Calculated properties

C54 titanium disilicide (space group Fddd), lithium substituting for titanium, with 25% lithium
functional: r²SCAN-L
density of electronic states g(E) within roughly 0.4 eV on either side of the Fermi level: 0.379 states/eV per atom

monoclinic Zn₂NiSc₃ (space group C2/m)
functional: HISS
density of electronic states g(E) within roughly 0.4 eV on either side of the Fermi level: 0.486 states/eV per atom

tetragonal Pt₈Hf (space group I4/mmm), neutral platinum vacancy defect (next to 2 Hf and 10 Pt), supercell of 27 atoms
functional: HISS
density of electronic states g(E) within roughly 0.4 eV on either side of the Fermi level: 0.582 states/eV per atom

tetragonal NbSi₇C₈ (space group P4̄m2), aluminum substituting for silicon (site 3 of 3), on 1 of 14 sublattice sites
functional: r²SCAN+SOC
density of electronic states g(E) within roughly 0.4 eV on either side of the Fermi level: 0.213 states/eV per atom

rhombohedral Ga₄PdRh₂Y (space group R3̄m), neutral palladium vacancy defect, supercell of 32 atoms
functional: r2SCAN
density of electronic states g(E) within roughly 0.4 eV on either side of the Fermi level: 0.442 states/eV per atom

tetragonal ZnAg₃Au₁₂ (space group P4/mmm)
functional: LDA
density of electronic states g(E) within roughly 0.4 eV on either side of the Fermi level: 0.281 states/eV per atom

rhombohedral Bi₂AuSb (space group R3̄m)
functional: r²SCAN+SOC
density of electronic states g(E) within roughly 0.4 eV on either side of the Fermi level: 0.471 states/eV per atom

SrPd3Si (space group C2/m), Ag substituting for Pd (12-fold site), 1 in 18
functional: PBEsol
density of electronic states g(E) within roughly 0.4 eV on either side of the Fermi level: 0.398 states/eV per atom

tetragonal Ag₄Pd₂Ba (space group I4/mmm), neutral palladium vacancy defect, supercell of 28 atoms
functional: HSE06
density of electronic states g(E) within roughly 0.4 eV on either side of the Fermi level: 0.232 states/eV per atom

rhombohedral Y₈NSe₃S₃ (space group R3̄m)
functional: MVS
density of electronic states g(E) within roughly 0.4 eV on either side of the Fermi level: 0.334 states/eV per atom

rhombohedral platinum(IV) selenide (space group R3̄m), tungsten substituting for platinum, on 1 of 8 sublattice sites
functional: rVV10
density of electronic states g(E) within roughly 0.4 eV on either side of the Fermi level: 0.310 states/eV per atom

rhombohedral SnAlS₂ (space group R3̄m)
functional: r2SCAN
density of electronic states g(E) within roughly 0.4 eV on either side of the Fermi level: 0.172 states/eV per atom

monoclinic CuIrCa₄ (space group C2/c)
functional: PBEsol
density of electronic states g(E) within roughly 0.4 eV on either side of the Fermi level: 0.531 states/eV per atom
modulus of rigidity (Hill average): 14.25 GPa
polycrystalline Young's modulus (Hill): 37.49 GPa
Poisson's ratio ν_H in the Hill approximation: 0.316
isotropic aggregate V_P: 3.514 km s⁻¹
transverse wave speed c_T in a polycrystalline solid: 1.823 km s⁻¹

TiAl3-type InPd₃
functional: r²SCAN+rVV10
remark: doubtful: the average over energy may be far from the value at the Fermi level itself, and can even change the other way
density of electronic states g(E) within roughly 0.4 eV on either side of the Fermi level: 0.486 states/eV per atom

Ba2Au3Cu (space group Fmmm)
functional: BEEF-vdW
density of electronic states g(E) within roughly 0.4 eV on either side of the Fermi level: 0.396 states/eV per atom

tetragonal ZnAuMg₂Ba (space group I4mm)
functional: vdW-DF-cx
density of electronic states g(E) within roughly 0.4 eV on either side of the Fermi level: 0.648 states/eV per atom